KLiHg2I6 (space group #148) by r2SCAN+rVV10 => volume 39.8 Å³ per atom
LiCrO3F (space group #12) by r2SCAN meta-GGA => volume 13.6 Å³ per atom
La11Co4In9 (space group #10) by r2SCAN meta-GGA => volume 27.5 Å³ per atom
Y3Sb2Te (space group #164) by r2SCAN+rVV10 => volume 29.4 Å³ per atom
Tl3NbSe3S (space group #160) by r2SCAN+rVV10 => volume 29.8 Å³ per atom
V2O3F3 (space group #1) by r2SCAN+U => volume 12.5 Å³ per atom
MoNi4Pt4 (space group #139) by r2SCAN meta-GGA => volume 13.4 Å³ per atom
Sc2CoAgSn2 (space group #156) by r2SCAN meta-GGA => volume 20.1 Å³ per atom
VFe3Ga (space group #63) by r2SCAN meta-GGA => volume 12.4 Å³ per atom
Sr2MgS3 (space group #62) by r2SCAN meta-GGA => volume 24.6 Å³ per atom
Sr3AlSbO7 (space group I4mm) by r2SCAN meta-GGA => volume 13.1 Å³ per atom
FePt5Cu2 (space group I4/mmm) by r2SCAN meta-GGA => volume 14.1 Å³ per atom